{"formula": "clean rutile TiO2 (110) surface", "case": "ordered monolayer of the phosphonic acid C4H11O3P (R-PO(OH)2 → RPO3H* + H*, R = butyl, H* on a surface anion), 2-molecule cell, 3.49 molecules/nm²", "xc": "rev-vdW-DF2", "remark": "this kind of calculation missed its lab check; sensitive to the slab's thickness; such changes were mostly too negative; protons moved, so the layer isn't quite the equation's product", "work function shift ΔΦ on coating (vacuum-level step, excluding band bending) [eV]": -1.44}
{"formula": "unfunctionalized NiAl(110)", "case": "ordered monolayer of the phosphonic acid C6H7O3P (R-PO(OH)2 → RPO3H* + ½ H2, R = phenyl), 2-molecule cell, 4.33 molecules/nm²", "xc": "r²SCAN+rVV10 on rev-vdW-DF2 geometries", "remark": "this kind of calculation missed its lab check; such changes were mostly too negative", "ΔΦ [eV]": -2.13}
{"formula": "clean Al(111)", "case": "ordered monolayer of the thiol C18H38S (R-SH → RS* + ½ H2, R = octadecyl), 1-molecule cell, 3.63 molecules/nm²", "xc": "BEEF-vdW on rev-vdW-DF2 geometries", "remark": "this kind of calculation missed its lab check; such changes were mostly too negative; a thicker slab binds a little more weakly", "ΔΦ [eV]": -0.79}
{"formula": "unfunctionalized GaN(10-10)", "case": "ordered monolayer of the thiol C4H10S (R-SH → RS* + H*, R = butyl, H* on a surface anion), 2-molecule cell, 2.43 molecules/nm²", "xc": "rev-vdW-DF2", "remark": "this kind of calculation missed its lab check; such changes were mostly too negative", "work function shift ΔΦ on coating (vacuum-level step, excluding band bending) [eV]": -0.88}
{"formula": "(111) face of Ge with one Ge–H bond per top-layer atom", "case": "ordered monolayer of the alkene C8H8 (Ge-H* + R-CH=CH2 → Ge-CH2CH2R*, R = phenyl), 2-molecule cell, 4.81 molecules/nm²", "xc": "r²SCAN+rVV10 on rev-vdW-DF2 geometries", "remark": "this kind of calculation missed its lab check; such changes were mostly too negative", "work function shift ΔΦ on coating (vacuum-level step, excluding band bending) [eV]": -0.64}
{"formula": "clean Cu(110)", "case": "ordered monolayer of the thiol C18H38S (R-SH → RS* + ½ H2, R = octadecyl), 2-molecule cell, 4.46 molecules/nm²", "xc": "BEEF-vdW on rev-vdW-DF2 geometries", "remark": "this kind of calculation missed its lab check; without the metal adatoms that real thiolates bind; such changes were mostly too negative; a thicker slab binds a little more weakly", "ΔΦ [eV]": -0.49}
{"formula": "clean (001) surface of monoclinic HfO2", "case": "ordered monolayer of the carboxylic acid C12H22O2 (R-COOH → RCOO* + H*, R = undec-10-enyl, H* on a surface anion), 2-molecule cell, 2.53 molecules/nm²", "xc": "optB88-vdW on rev-vdW-DF2 geometries", "remark": "this kind of calculation missed its lab check; such changes were mostly too negative; the surface may rebuild to a lower form; includes a rearrangement of the surface", "work function shift ΔΦ on coating (vacuum-level step, excluding band bending) [eV]": -1.48}
{"formula": "clean (001) surface of monoclinic WO3", "case": "ordered monolayer of the thiol C11H25NS (R-SH → RS* + H*, R = 11-aminoundecyl, H* on a surface anion), 2-molecule cell, 3.69 molecules/nm²", "xc": "BEEF-vdW on rev-vdW-DF2 geometries", "remark": "this kind of calculation missed its lab check; such changes were mostly too negative; protons moved, so the layer isn't quite the equation's product", "work function shift ΔΦ on coating (vacuum-level step, excluding band bending) [eV]": -2.41}
{"formula": "bare tetragonal SrTiO3(001), TiO2-ended", "case": "ordered monolayer of the sulfonic acid C4H10O3S (R-SO3H → RSO3* + H*, R = butyl, H* on a surface anion), 3.3 molecules per nm², 1 per cell", "xc": "rev-vdW-DF2", "remark": "this kind of calculation missed its lab check; such changes were mostly too negative", "work function shift ΔΦ on coating (vacuum-level step, excluding band bending) [eV]": 0.56}
{"formula": "unfunctionalized MgO(100)", "case": "ordered monolayer of the sulfonic acid C12H26O3S (R-SO3H → RSO3* + H*, R = dodecyl, H* on a surface anion), 2-molecule cell, 3.25 molecules/nm²", "xc": "rev-vdW-DF2", "remark": "this kind of calculation missed its lab check; such changes were mostly too negative", "work function shift ΔΦ on coating (vacuum-level step, excluding band bending) [eV]": 1.32}
{"formula": "unfunctionalized RuAl(110)", "case": "ordered monolayer of the phosphonic acid C8H19O3P (R-PO(OH)2 → RPO3* + H2, R = octyl), 2-molecule cell, 3.19 molecules/nm²", "xc": "optB88-vdW on rev-vdW-DF2 geometries", "remark": "this kind of calculation missed its lab check; r2SCAN+rVV10's magnetism here may be an artefact; such changes were mostly too negative; noisy by about 0.05 eV; the molecules pull a cation off the surface, and may etch it", "ΔΦ [eV]": -1.16}
{"formula": "unfunctionalized RuO2(110)", "case": "ordered monolayer of the phosphonic acid C18H39O3P (R-PO(OH)2 → RPO3H* + H*, R = octadecyl, H* on a surface anion), 2-molecule cell, 3.4 molecules/nm²", "xc": "r²SCAN+rVV10 on rev-vdW-DF2 geometries", "remark": "this kind of calculation missed its lab check; r2SCAN+rVV10's magnetism here may be an artefact; such changes were mostly too negative; a proton has passed between the heads, so the equation gives their average form; without spin, though the layer may be magnetic", "ΔΦ [eV]": -0.41}
{"formula": "hydroxylated wurtzite ZnO(0001), with 5.6 bridging OH per nm²", "case": "ordered monolayer of the silanetriol C10H7F17O3Si (O-H* + R-Si(OH)3 → O-Si(OH)2R* + H2O, R = 1H,1H,2H,2H-perfluorodecyl), 2-molecule cell, 3.7 molecules/nm²", "xc": "r²SCAN+rVV10 on rev-vdW-DF2 geometries", "remark": "this kind of calculation missed its lab check; the polar slab has an unscreened field; such changes were mostly too negative; the silanes aren't cross-linked; protons moved, so the layer isn't quite the equation's product; includes a rearrangement of the surface", "work function shift ΔΦ on coating (vacuum-level step, excluding band bending) [eV]": 4.33}
{"formula": "clean Ir(111)", "case": "ordered monolayer of the sulfonic acid C6H6O3S (R-SO3H → RSO3* + ½ H2, R = phenyl), 2-molecule cell, 3.93 molecules/nm²", "xc": "BEEF-vdW on rev-vdW-DF2 geometries", "remark": "this kind of calculation missed its lab check; such changes were mostly too negative", "ΔΦ [eV]": -2.99}
{"formula": "clean Au(111)", "case": "ordered monolayer of the carboxylic acid C12H22O2 (R-COOH → RCOO* + ½ H2, R = undec-10-enyl), 1-molecule cell, 4.58 molecules/nm²", "xc": "rev-vdW-DF2", "remark": "this kind of calculation missed its lab check; such changes were mostly too negative; without the herringbone reconstruction", "ΔΦ [eV]": -0.61}
{"formula": "bare Ni(111)", "case": "ordered monolayer of the phosphonic acid C10H6F17O3P (R-PO(OH)2 → RPO3H* + ½ H2, R = 1H,1H,2H,2H-perfluorodecyl), 3.21 molecules per nm², 1 per cell", "xc": "optB88-vdW on rev-vdW-DF2 geometries", "remark": "this kind of calculation missed its lab check; such changes were mostly too negative; noisy by about 0.05 eV", "ΔΦ [eV]": 0.24}
{"formula": "hexagonal La2O3, clean (0001) surface", "case": "ordered monolayer of the sulfonic acid C12H26O3S (R-SO3H → RSO3* + H*, R = dodecyl, H* on a surface anion), 2-molecule cell, 4.99 molecules/nm²", "xc": "optB88-vdW on rev-vdW-DF2 geometries", "remark": "this kind of calculation missed its lab check; such changes were mostly too negative; includes a rearrangement of the surface", "work function shift ΔΦ on coating (vacuum-level step, excluding band bending) [eV]": -1.28}
{"formula": "H-passivated diamond(111) surface, with every outermost C atom capped by one H", "case": "ordered monolayer of the alkyne C10H18 (C-H* + R-C≡CH → C-CH=CHR*, R = octyl), 2-molecule cell, 5.21 molecules/nm²", "xc": "BEEF-vdW on rev-vdW-DF2 geometries", "remark": "this kind of calculation missed its lab check; such changes were mostly too negative", "work function shift ΔΦ on coating (vacuum-level step, excluding band bending) [eV]": -0.38}
{"formula": "bare Ag(111)", "case": "ordered monolayer of the thiol C11H25NS (R-SH → RS* + ½ H2, R = 11-aminoundecyl), 5.56 molecules per nm², 2 per cell", "xc": "r²SCAN+rVV10 on rev-vdW-DF2 geometries", "remark": "this kind of calculation missed its lab check; without the metal adatoms that real thiolates bind; such changes were mostly too negative", "ΔΦ [eV]": -1.20}
{"formula": "clean Re(0001)", "case": "ordered monolayer of the carboxylic acid C9H18O2 (R-COOH → RCOO* + ½ H2, R = octyl), 1-molecule cell, 5.08 molecules/nm²", "xc": "BEEF-vdW on rev-vdW-DF2 geometries", "remark": "this kind of calculation missed its lab check; such changes were mostly too negative", "ΔΦ [eV]": -1.67}
{"formula": "clean Ta(110)", "case": "ordered monolayer of the phosphonic acid C11H26NO3P (R-PO(OH)2 → RPO3H* + ½ H2, R = 11-aminoundecyl), 2-molecule cell, 3.72 molecules/nm²", "xc": "BEEF-vdW on rev-vdW-DF2 geometries", "remark": "this kind of calculation missed its lab check; such changes were mostly too negative; its size may be too small, as electrons may leak into the layer", "ΔΦ [eV]": -3.08}
{"formula": "bare Rh(111)", "case": "ordered monolayer of the sulfonic acid C8H18O3S (R-SO3H → RSO3* + ½ H2, R = octyl), 4.02 molecules per nm², 1 per cell", "xc": "rev-vdW-DF2", "remark": "this kind of calculation missed its lab check; such changes were mostly too negative", "ΔΦ [eV]": -2.64}
{"formula": "hydroxylated α-Al2O3(0001), with 15.3 bridging OH per nm²", "case": "ordered monolayer of the silanetriol C11H24O3Si (O-H* + R-Si(OH)3 → O-Si(OH)2R* + H2O, R = undec-10-enyl), 3.41 molecules per nm², 2 per cell", "xc": "BEEF-vdW on rev-vdW-DF2 geometries", "remark": "this kind of calculation missed its lab check; such changes were mostly too negative; the silanes aren't cross-linked", "work function shift ΔΦ on coating (vacuum-level step, excluding band bending) [eV]": 1.86}
{"formula": "bare Pd(111)", "case": "ordered monolayer of the amine C4H11N (R-NH2 → RNH2*, R = butyl), 4.36 molecules per nm², 2 per cell", "xc": "BEEF-vdW on rev-vdW-DF2 geometries", "remark": "this kind of calculation missed its lab check; r2SCAN+rVV10's magnetism here may be an artefact; such changes were mostly too negative", "ΔΦ [eV]": -2.83}